First-principles data

At the DFT-r2SCAN level, a (210)-oriented surface of CaLaAgSe₃ (calcium lanthanum silver selenide) (Pnma) shows a surface energy γ of 0.7 J m-2.

According to r2SCAN+rVV10, the (201) surface of Li4CuAgSb2 (P-4m2) (remark: may be polar) has a surface energy γ of 0.7 J m-2.

At the r2SCAN+rVV10 level, a (105)-oriented surface of ordered Mg₀.₅Cd₀.₅SnP₂ (I-4) (remark: may be polar) shows a surface energy γ of 1.0 J m-2.

According to DFT-r2SCAN, a (100)-oriented surface of Nb₁₃Ge₃ (niobium germanide) (Fm-3) has a surface energy γ of 2.3 J m-2.

At the DFT-r2SCAN level, a (02-21)-oriented surface of intermetallic Ta₆Zn₇ (R-3m) shows a surface energy γ of 2.4 J m-2.

According to DFT-r2SCAN, a (001)-oriented surface of MgNi₃O₇ (magnesium nickel oxide) (P-1) (NSP calculation) has a surface energy γ of 0.5 J m-2.

According to DFT-r2SCAN, a (210)-oriented surface of Nb₅Se₄ (niobium selenide) (I4/m) (remark: perhaps lowered by a distortion) has a surface energy γ of 0.7 J m-2.

According to r2SCAN+U, the (0001) surface of CsCu3O2 (P-3m1) (remark: may be polar) has a surface energy γ of 0.7 J m-2.

At the r2SCAN+rVV10 level, a (100)-oriented surface of PbLa₂Te₄ (lead lanthanum telluride) (I-42d) (another cut of the same face) (remark: may be polar) shows a surface energy γ of 0.6 J m-2.

According to DFT-r2SCAN, the (10-11) surface of Ca6La6ScAl12Hf6SbO48 (R-3) (remark: perhaps lowered by a distortion) has a surface energy γ of 1.5 J m-2.

According to DFT-r2SCAN, a (021)-oriented surface of intermetallic Nb₃W (Pmma) has a surface energy γ of 2.7 J m-2.

According to r2SCAN+U, a (310)-oriented surface of TlFeOF₂ (P4/mmm) has a surface energy γ of 0.4 J m-2.

According to r2SCAN+rVV10, the (-211) surface of (C2H6)(CH4)(HCl)2(PBrF2) (P-1) (remark: perhaps lowered by a distortion) has a surface energy γ of 0.1 J m-2.

At the r2SCAN+rVV10 level, a (201)-oriented surface of Cs₂Si₂Te₅ (P2₁3) (remark: perhaps lowered by a distortion) shows a surface energy γ of 0.2 J m-2.

At the DFT-r2SCAN level, a (11-20)-oriented surface of NaLiYScSeS₃ (R3m) shows a surface energy γ of 0.8 J m-2.

According to DFT-r2SCAN, a (001)-oriented surface of WSiO₅ (Pnma) has a surface energy γ of 1.1 J m-2.

According to DFT-r2SCAN, a (001)-oriented surface of In₂TiSe₅ (indium titanium selenide) (C2/m) has a surface energy γ of 0.1 J m-2.

At the DFT-r2SCAN level, a (001)-oriented surface of AuIr₃O₈ (gold iridium oxide) (Cmmm) shows a surface energy γ of 1.4 J m-2.

According to DFT-r2SCAN, the (001) surface of Mn2FeAg3 (P4/nmm) has a surface energy γ of 1.0 J m-2.

According to DFT-r2SCAN, a (010)-oriented surface of Ba₄Si₄C₃ (P2₁) has a surface energy γ of 0.5 J m-2.

According to r2SCAN+rVV10, a (012)-oriented surface of P₄S₆ (P2₁/c) has a surface energy γ of 0.2 J m-2.

At the DFT-r2SCAN level, the (010) surface of Pt5P5HS5Cl2 (Pc) shows a surface energy γ of 1.1 J m-2.

According to DFT-r2SCAN, the (105) surface of Ba3Au4Ga4 (Immm) has a surface energy γ of 0.7 J m-2.

At the r2SCAN+rVV10 level, a (201)-oriented surface of BiSbS₃ (Pnma) shows a surface energy γ of 0.3 J m-2.